Computed values

crystal  symmetry  case  theory  result
SrAlPt2Ga4  Amm2  lattice fixed to that of SrMgPt2Ga4  TPSS  density of states within about 0.2 eV of the Fermi level 0.376 states/eV per atom
Sr2NiO2F2  I4/mmm  -  WC  density of states within about 0.2 eV of the Fermi level 0.405 states/eV per atom; spin polarisation near the Fermi level -67.63 %; largest spin moment on one atom 0.642 μB
MgNb2Ni3  P4/mmm  +1.6% (001) biaxial strain  LDA  density of states within about 0.2 eV of the Fermi level 0.793 states/eV per atom
Ag2CuSbTe4  I-42m  -  r²SCAN  density of states within about 0.2 eV of the Fermi level 0.352 states/eV per atom
YPt2Al3  P6/mmm  -  r2SCAN+SOC  density of states within about 0.2 eV of the Fermi level 0.396 states/eV per atom
anti-ThCr2Si2-type La2BiO2  -  -  WC  density of states within about 0.2 eV of the Fermi level 0.162 states/eV per atom
Cu3Au-type TiIr3  -  -  TPSS  density of states within about 0.2 eV of the Fermi level 0.683 states/eV per atom; mean Fermi velocity 4.734 10⁵ m/s
RbZn5  P6/mmm  -  BEEF-vdW  density of states within about 0.2 eV of the Fermi level 0.428 states/eV per atom
NbO  Pm-3m  -0.5% [111] uniaxial strain  HSE  density of states within about 0.2 eV of the Fermi level 0.233 states/eV per atom; energy relative to the unstrained cell 0.359 meV/atom; uniaxial stress, positive in tension -1.808 GPa
La2Pd3  Immm  -  BEEF-vdW  density of states within about 0.2 eV of the Fermi level 0.857 states/eV per atom
EuGe2-type BaSi2  -  -  GGA-PBEsol  density of states within about 0.2 eV of the Fermi level 0.366 states/eV per atom; mean Fermi velocity 5.919 10⁵ m/s; Drude plasma energy (mean over directions) 4.056 eV; Drude plasma energy (in the basal plane) 4.359 eV; Drude plasma energy (along c) 3.370 eV; resistivity times mean free path, ρλ (mean over directions) 20.67 10⁻¹⁶ Ω m²
ScRhNiLi  F-43m  -  vdW-DF-cx  density of states within about 0.2 eV of the Fermi level 0.353 states/eV per atom; mean Fermi velocity 6.516 10⁵ m/s
Zr3SiSe  Cmcm  +2.4% biaxial strain in the (001) plane  GGA-PBEsol  density of states within about 0.2 eV of the Fermi level 0.709 states/eV per atom; energy relative to the unstrained cell 11.14 meV/atom; mean in-plane stress, positive in tension 3.193 GPa
SrLiO2  P4/mmm  -  AM05  density of states within about 0.2 eV of the Fermi level 0.854 states/eV per atom; mean Fermi velocity 2.373 10⁵ m/s; Drude plasma energy (mean over directions) 3.687 eV; Drude plasma energy (in the basal plane) 4.487 eV; resistivity times mean free path, ρλ (mean over directions) 10.78 10⁻¹⁶ Ω m²; resistivity times mean free path, ρλ (in the basal plane) 7.392 10⁻¹⁶ Ω m²
TiPtAl  P6_3/mmc  -  r2SCAN-L  density of states within about 0.2 eV of the Fermi level 0.670 states/eV per atom
Sr2PdCu  R3m  -  HSE  density of states within about 0.2 eV of the Fermi level 0.595 states/eV per atom; mean Fermi velocity 5.192 10⁵ m/s